First-principles data

r2SCAN + spin-orbit coupling + Boltzmann transport with a constant relaxation time gives Sn3Au3K (Pmmn, orthorhombic) (r2SCAN structure, axes a < b < c) (remark: the same calculation in r2SCAN missed its lab check on Hall coefficients for a constant mean free path) an ordinary low-field Hall coefficient RH for B ∥ a at 295 K (negative for electrons) of 2.85 ×10⁻¹⁰ m³/C, an ordinary RH at 295 K (H ∥ b, low-field limit, negative if electron-like) of -0.782 ×10⁻¹⁰ m³/C, an ordinary Hall resistivity per unit field ρH/B at 295 K for weak B along c (negative for electron-like conduction) of -2.81 ×10⁻¹⁰ m³/C and a direction-averaged ordinary low-field Hall coefficient RH at 295 K (negative for electrons) of -0.245 ×10⁻¹⁰ m³/C.

r2SCAN + spin-orbit coupling + Boltzmann transport with a constant mean free path predicts that MoP4 (molybdenum tetraphosphide) (C2/c, monoclinic) (r2SCAN structure, axes a < c < b) (remark: the same calculation in r2SCAN missed its lab check; its Fermi surface is small, so slight doping could change this greatly; a component's sign depends on the scattering that is assumed) has a direction-averaged ordinary low-field Hall coefficient RH at 295 K (negative for electrons) of -47.4 ×10⁻¹⁰ m³/C.

PBEsol + Boltzmann transport with a constant mean free path gives SnNaS2 (R-3m, rhombohedral) (r2SCAN structure) (remark: the same calculation in r2SCAN missed its lab check; the lattice has imaginary phonons at 295 K in one or more functionals; a component's sign depends on the scattering that is assumed; so anisotropic that a polycrystal's value can lie far from the mean) an ordinary low-field Hall coefficient RH for B ∥ a at 295 K (negative for electrons) of 0.153 ×10⁻¹⁰ m³/C, an ordinary Hall resistivity per unit field ρH/B at 295 K for weak B along c (negative for electron-like conduction) of -4.04 ×10⁻¹⁰ m³/C and a direction-averaged ordinary low-field Hall coefficient RH at 295 K (negative for electrons) of -1.25 ×10⁻¹⁰ m³/C.

r2SCAN + Boltzmann transport with a constant relaxation time predicts that Hg2Cs (Imma, orthorhombic) (r2SCAN structure, axes a < b < c) (remark: this method missed its lab check on Hall coefficients for a constant mean free path; a component's sign depends on the scattering that is assumed) has an ordinary low-field Hall coefficient RH for B ∥ a at 295 K (negative for electrons) of -7.27 ×10⁻¹⁰ m³/C, an ordinary RH at 295 K (H ∥ b, low-field limit, negative if electron-like) of -7.95 ×10⁻¹⁰ m³/C, an ordinary Hall resistivity per unit field ρH/B at 295 K for weak B along c (negative for electron-like conduction) of -2.85 ×10⁻¹⁰ m³/C and a direction-averaged ordinary low-field Hall coefficient RH at 295 K (negative for electrons) of -6.02 ×10⁻¹⁰ m³/C.

PBEsol + Boltzmann transport with a constant relaxation time gives Be3Nb (R-3m, rhombohedral) (r2SCAN structure) (remark: the same calculation in r2SCAN missed its lab check on Hall coefficients for a constant mean free path) an ordinary low-field Hall coefficient RH for B ∥ a at 295 K (negative for electrons) of -1.09 ×10⁻¹⁰ m³/C, an ordinary Hall resistivity per unit field ρH/B at 295 K for weak B along c (negative for electron-like conduction) of -5.19 ×10⁻¹⁰ m³/C and a direction-averaged ordinary low-field Hall coefficient RH at 295 K (negative for electrons) of -2.46 ×10⁻¹⁰ m³/C.

LAK + Boltzmann transport with a constant mean free path predicts that Pd4Ca4Si3 (C2/c, monoclinic) (r2SCAN structure, axes b < c < a) (remark: the same calculation in r2SCAN missed its lab check) has a direction-averaged ordinary low-field Hall coefficient RH at 295 K (negative for electrons) of 2.38 ×10⁻¹⁰ m³/C.

r2SCAN + spin-orbit coupling + Boltzmann transport with a constant relaxation time predicts that D019 Ir3W (r2SCAN structure) (remark: the same calculation in r2SCAN missed its lab check on Hall coefficients for a constant mean free path; a component's sign depends on the scattering that is assumed) has an ordinary low-field Hall coefficient RH for B ∥ a at 295 K (negative for electrons) of 0.751 ×10⁻¹⁰ m³/C, an ordinary Hall resistivity per unit field ρH/B at 295 K for weak B along c (negative for electron-like conduction) of 4.98 ×10⁻¹⁰ m³/C and a direction-averaged ordinary low-field Hall coefficient RH at 295 K (negative for electrons) of 2.16 ×10⁻¹⁰ m³/C.

PBEsol + Boltzmann transport with a constant relaxation time gives Re4YSi2 (P42/mnm, tetragonal) (r2SCAN structure) (remark: the same calculation in r2SCAN missed its lab check on Hall coefficients for a constant mean free path; so anisotropic that a polycrystal's value can lie far from the mean) an ordinary low-field Hall coefficient RH for B ∥ a at 295 K (negative for electrons) of 0.768 ×10⁻¹⁰ m³/C, an ordinary Hall resistivity per unit field ρH/B at 295 K for weak B along c (negative for electron-like conduction) of 0.242 ×10⁻¹⁰ m³/C and a direction-averaged ordinary low-field Hall coefficient RH at 295 K (negative for electrons) of 0.593 ×10⁻¹⁰ m³/C.

PBEsol + Boltzmann transport with a constant relaxation time gives ZnBaGe (P63/mmc, hexagonal) (r2SCAN structure) (remark: the same calculation in r2SCAN missed its lab check on Hall coefficients for a constant mean free path; the mean Hall coefficient's sign depends on the scattering that is assumed; so anisotropic that a polycrystal's value can lie far from the mean) an ordinary low-field Hall coefficient RH for B ∥ a at 295 K (negative for electrons) of -8.15 ×10⁻¹⁰ m³/C, an ordinary Hall resistivity per unit field ρH/B at 295 K for weak B along c (negative for electron-like conduction) of 58.0 ×10⁻¹⁰ m³/C and a direction-averaged ordinary low-field Hall coefficient RH at 295 K (negative for electrons) of 13.9 ×10⁻¹⁰ m³/C.

r2SCAN + Boltzmann transport with a constant mean free path predicts that Rh5Sr2B4 (Fmmm, orthorhombic) (r2SCAN structure, axes a < b < c) (remark: this method missed its lab check) has an ordinary low-field Hall coefficient RH for B ∥ a at 295 K (negative for electrons) of 2.05 ×10⁻¹⁰ m³/C, an ordinary RH at 295 K (H ∥ b, low-field limit, negative if electron-like) of 6.25 ×10⁻¹⁰ m³/C, an ordinary Hall resistivity per unit field ρH/B at 295 K for weak B along c (negative for electron-like conduction) of 5.61 ×10⁻¹⁰ m³/C and a direction-averaged ordinary low-field Hall coefficient RH at 295 K (negative for electrons) of 4.64 ×10⁻¹⁰ m³/C.

r2SCAN + Boltzmann transport with electron-phonon scattering predicts that Al3Hf4 (P6/mmm, hexagonal) (remark: this method missed its lab check on Hall coefficients for a constant mean free path; so anisotropic that a polycrystal's value can lie far from the mean) has an ordinary low-field Hall coefficient RH for B ∥ a at 295 K (negative for electrons) of 3.08 ×10⁻¹⁰ m³/C, an ordinary Hall resistivity per unit field ρH/B at 295 K for weak B along c (negative for electron-like conduction) of -12.9 ×10⁻¹⁰ m³/C, a direction-averaged ordinary low-field Hall coefficient RH at 295 K (negative for electrons) of -2.24 ×10⁻¹⁰ m³/C and a Hall mobility μH limited by electron-phonon scattering (T = 295 K, from orientationally averaged quantities) of 11 cm²/(V s).

r2SCAN + spin-orbit coupling + Boltzmann transport with a constant mean free path predicts that antiperovskite AlY3C (r2SCAN structure) (remark: the same calculation in r2SCAN missed its lab check; its Fermi surface is small, so slight doping could change this greatly) has a low-field Hall coefficient R0 at T = 295 K of -140 ×10⁻¹⁰ m³/C.

LAK + Boltzmann transport with a constant relaxation time predicts that In4Rb (I4/mmm, tetragonal) (r2SCAN structure) (remark: the same calculation in r2SCAN missed its lab check on Hall coefficients for a constant mean free path; a component's sign depends on the scattering that is assumed; so anisotropic that a polycrystal's value can lie far from the mean) has an ordinary low-field Hall coefficient RH for B ∥ a at 295 K (negative for electrons) of -1.91 ×10⁻¹⁰ m³/C, an ordinary Hall resistivity per unit field ρH/B at 295 K for weak B along c (negative for electron-like conduction) of 2.66 ×10⁻¹⁰ m³/C and a direction-averaged ordinary low-field Hall coefficient RH at 295 K (negative for electrons) of -0.388 ×10⁻¹⁰ m³/C.

PBEsol + Boltzmann transport with a constant mean free path gives AgSr (Pnma, orthorhombic) (r2SCAN structure, axes b < c < a) (remark: the same calculation in r2SCAN missed its lab check) an ordinary low-field Hall coefficient RH for B ∥ a at 295 K (negative for electrons) of 3.83 ×10⁻¹⁰ m³/C, an ordinary RH at 295 K (H ∥ b, low-field limit, negative if electron-like) of -2.33 ×10⁻¹⁰ m³/C, an ordinary Hall resistivity per unit field ρH/B at 295 K for weak B along c (negative for electron-like conduction) of 0.688 ×10⁻¹⁰ m³/C and a direction-averaged ordinary low-field Hall coefficient RH at 295 K (negative for electrons) of 0.730 ×10⁻¹⁰ m³/C.

r2SCAN + Boltzmann transport with a constant relaxation time gives L21 InAu2Y (r2SCAN structure) (remark: this method missed its lab check on Hall coefficients for a constant mean free path; the mean Hall coefficient's sign depends on the scattering that is assumed) a low-field Hall coefficient R0 at T = 295 K of -0.063 ×10⁻¹⁰ m³/C.

HSE06 + Boltzmann transport with a constant mean free path predicts that Pd2CaSi2 (I4/mmm, tetragonal) (r2SCAN structure) (remark: the same calculation in r2SCAN missed its lab check; a component's sign depends on the scattering that is assumed) has an ordinary low-field Hall coefficient RH for B ∥ a at 295 K (negative for electrons) of 0.261 ×10⁻¹⁰ m³/C, an ordinary Hall resistivity per unit field ρH/B at 295 K for weak B along c (negative for electron-like conduction) of 0.824 ×10⁻¹⁰ m³/C and a direction-averaged ordinary low-field Hall coefficient RH at 295 K (negative for electrons) of 0.449 ×10⁻¹⁰ m³/C.

LAK + Boltzmann transport with a constant relaxation time predicts that GaY3C (Pm-3m, cubic) (r2SCAN structure) (remark: the same calculation in r2SCAN missed its lab check on Hall coefficients for a constant mean free path; its Fermi surface is small, so slight doping could change this greatly) has a low-field Hall coefficient R0 at T = 295 K of -236 ×10⁻¹⁰ m³/C.

HSE06 + Boltzmann transport with a constant mean free path gives Nb5Sr2O9 (P4/mmm, tetragonal) (r2SCAN structure) (remark: the same calculation in r2SCAN missed its lab check; so anisotropic that a polycrystal's value can lie far from the mean) an ordinary low-field Hall coefficient RH for B ∥ a at 295 K (negative for electrons) of -3.16 ×10⁻¹⁰ m³/C, an ordinary Hall resistivity per unit field ρH/B at 295 K for weak B along c (negative for electron-like conduction) of -4.62 ×10⁻¹⁰ m³/C and a direction-averaged ordinary low-field Hall coefficient RH at 295 K (negative for electrons) of -3.65 ×10⁻¹⁰ m³/C.

HSE06 + Boltzmann transport with a constant mean free path gives LaIn3 (Pm-3m) (r2SCAN structure) (remark: the same calculation in r2SCAN missed its lab check; the mean Hall coefficient's sign depends on the scattering that is assumed) a low-field Hall coefficient R0 at T = 295 K of 0.037 ×10⁻¹⁰ m³/C.

r2SCAN + Boltzmann transport with a constant mean free path gives HgPd5Se (P4/mmm, tetragonal) (r2SCAN structure) (remark: this method missed its lab check; a component's sign depends on the scattering that is assumed) an ordinary low-field Hall coefficient RH for B ∥ a at 295 K (negative for electrons) of 6.76 ×10⁻¹⁰ m³/C, an ordinary Hall resistivity per unit field ρH/B at 295 K for weak B along c (negative for electron-like conduction) of -1.99 ×10⁻¹⁰ m³/C and a direction-averaged ordinary low-field Hall coefficient RH at 295 K (negative for electrons) of 3.84 ×10⁻¹⁰ m³/C.

LAK + Boltzmann transport with a constant relaxation time predicts that ZnPt5P (P4/mmm, tetragonal) (r2SCAN structure) (remark: the same calculation in r2SCAN missed its lab check on Hall coefficients for a constant mean free path) has an ordinary low-field Hall coefficient RH for B ∥ a at 295 K (negative for electrons) of 4.11 ×10⁻¹⁰ m³/C, an ordinary Hall resistivity per unit field ρH/B at 295 K for weak B along c (negative for electron-like conduction) of 1.19 ×10⁻¹⁰ m³/C and a direction-averaged ordinary low-field Hall coefficient RH at 295 K (negative for electrons) of 3.14 ×10⁻¹⁰ m³/C.

LAK + Boltzmann transport with a constant mean free path gives Cu4Pd (P42/m, tetragonal) (r2SCAN structure) (remark: the same calculation in r2SCAN missed its lab check) an ordinary low-field Hall coefficient RH for B ∥ a at 295 K (negative for electrons) of -1.20 ×10⁻¹⁰ m³/C, an ordinary Hall resistivity per unit field ρH/B at 295 K for weak B along c (negative for electron-like conduction) of 1.69 ×10⁻¹⁰ m³/C and a direction-averaged ordinary low-field Hall coefficient RH at 295 K (negative for electrons) of -0.238 ×10⁻¹⁰ m³/C.

r2SCAN + Boltzmann transport with a constant mean free path predicts that BiPd3 (Pmma, orthorhombic) (r2SCAN structure, axes c < b < a) (remark: this method missed its lab check; a component's sign depends on the scattering that is assumed) has an ordinary low-field Hall coefficient RH for B ∥ a at 295 K (negative for electrons) of -0.702 ×10⁻¹⁰ m³/C, an ordinary RH at 295 K (H ∥ b, low-field limit, negative if electron-like) of -4.33 ×10⁻¹⁰ m³/C, an ordinary Hall resistivity per unit field ρH/B at 295 K for weak B along c (negative for electron-like conduction) of -2.12 ×10⁻¹⁰ m³/C and a direction-averaged ordinary low-field Hall coefficient RH at 295 K (negative for electrons) of -2.38 ×10⁻¹⁰ m³/C.

HSE06 + Boltzmann transport with a constant mean free path gives AlY2Ge3 (Pnma, orthorhombic) (r2SCAN structure, axes b < a < c) (remark: the same calculation in r2SCAN missed its lab check; a component's sign depends on the scattering that is assumed; so anisotropic that a polycrystal's value can lie far from the mean) an ordinary low-field Hall coefficient RH for B ∥ a at 295 K (negative for electrons) of -5.56 ×10⁻¹⁰ m³/C, an ordinary RH at 295 K (H ∥ b, low-field limit, negative if electron-like) of -0.036 ×10⁻¹⁰ m³/C, an ordinary Hall resistivity per unit field ρH/B at 295 K for weak B along c (negative for electron-like conduction) of 6.72 ×10⁻¹⁰ m³/C and a direction-averaged ordinary low-field Hall coefficient RH at 295 K (negative for electrons) of 0.374 ×10⁻¹⁰ m³/C.

HSE06 + Boltzmann transport with a constant relaxation time gives PdYGe (Imm2, orthorhombic) (r2SCAN structure, axes a < c < b) (remark: the same calculation in r2SCAN missed its lab check on Hall coefficients for a constant mean free path; so anisotropic that a polycrystal's value can lie far from the mean) an ordinary low-field Hall coefficient RH for B ∥ a at 295 K (negative for electrons) of 6.87 ×10⁻¹⁰ m³/C, an ordinary RH at 295 K (H ∥ b, low-field limit, negative if electron-like) of 14.5 ×10⁻¹⁰ m³/C, an ordinary Hall resistivity per unit field ρH/B at 295 K for weak B along c (negative for electron-like conduction) of 10.2 ×10⁻¹⁰ m³/C and a direction-averaged ordinary low-field Hall coefficient RH at 295 K (negative for electrons) of 10.5 ×10⁻¹⁰ m³/C.

PBEsol + Boltzmann transport with a constant relaxation time gives NiLuGe3 (Cmmm, orthorhombic) (r2SCAN structure, axes c < a < b) (remark: the same calculation in r2SCAN missed its lab check on Hall coefficients for a constant mean free path; a component's sign depends on the scattering that is assumed; so anisotropic that a polycrystal's value can lie far from the mean) an ordinary low-field Hall coefficient RH for B ∥ a at 295 K (negative for electrons) of 1.34 ×10⁻¹⁰ m³/C, an ordinary RH at 295 K (H ∥ b, low-field limit, negative if electron-like) of 2.23 ×10⁻¹⁰ m³/C, an ordinary Hall resistivity per unit field ρH/B at 295 K for weak B along c (negative for electron-like conduction) of 1.01 ×10⁻¹⁰ m³/C and a direction-averaged ordinary low-field Hall coefficient RH at 295 K (negative for electrons) of 1.53 ×10⁻¹⁰ m³/C.

PBEsol + Boltzmann transport with a constant relaxation time predicts that antiperovskite PbLa3C (r2SCAN structure) (remark: the same calculation in r2SCAN missed its lab check on Hall coefficients for a constant mean free path) has a low-field Hall coefficient R0 at T = 295 K of -6.42 ×10⁻¹⁰ m³/C.

LAK + Boltzmann transport with a constant mean free path gives MgY2Ge2 (P4/mbm, tetragonal) (r2SCAN structure) (remark: the same calculation in r2SCAN missed its lab check) an ordinary low-field Hall coefficient RH for B ∥ a at 295 K (negative for electrons) of -2.99 ×10⁻¹⁰ m³/C, an ordinary Hall resistivity per unit field ρH/B at 295 K for weak B along c (negative for electron-like conduction) of 18.2 ×10⁻¹⁰ m³/C and a direction-averaged ordinary low-field Hall coefficient RH at 295 K (negative for electrons) of 4.05 ×10⁻¹⁰ m³/C.

LAK + Boltzmann transport with a constant mean free path gives HfSn2 (P6222) (r2SCAN structure) (remark: the same calculation in r2SCAN missed its lab check; the mean Hall coefficient's sign depends on the scattering that is assumed) an ordinary low-field Hall coefficient RH for B ∥ a at 295 K (negative for electrons) of 1.05 ×10⁻¹⁰ m³/C, an ordinary Hall resistivity per unit field ρH/B at 295 K for weak B along c (negative for electron-like conduction) of 1.08 ×10⁻¹⁰ m³/C and a direction-averaged ordinary low-field Hall coefficient RH at 295 K (negative for electrons) of 1.06 ×10⁻¹⁰ m³/C.

PBEsol + Boltzmann transport with a constant relaxation time predicts that Ga5Pd13 (C2/m, monoclinic) (r2SCAN structure, axes b < c < a) (remark: the same calculation in r2SCAN missed its lab check on Hall coefficients for a constant mean free path) has a direction-averaged ordinary low-field Hall coefficient RH at 295 K (negative for electrons) of -2.35 ×10⁻¹⁰ m³/C.

r2SCAN + spin-orbit coupling + Boltzmann transport with a constant mean free path gives Ni3Hf (R-3m, rhombohedral) (r2SCAN structure) (remark: the same calculation in r2SCAN missed its lab check; the mean Hall coefficient's sign depends on the scattering that is assumed; so anisotropic that a polycrystal's value can lie far from the mean) an ordinary low-field Hall coefficient RH for B ∥ a at 295 K (negative for electrons) of -12.5 ×10⁻¹⁰ m³/C, an ordinary Hall resistivity per unit field ρH/B at 295 K for weak B along c (negative for electron-like conduction) of 17.5 ×10⁻¹⁰ m³/C and a direction-averaged ordinary low-field Hall coefficient RH at 295 K (negative for electrons) of -2.51 ×10⁻¹⁰ m³/C.

PBEsol + Boltzmann transport with a constant mean free path predicts that Cu5Sn2Te7 (C2) (r2SCAN structure, axes b < c < a) (remark: the same calculation in r2SCAN missed its lab check; without dispersion, so weakly bound layers or chains may lie too far apart) has a direction-averaged ordinary low-field Hall coefficient RH at 295 K (negative for electrons) of 15.2 ×10⁻¹⁰ m³/C.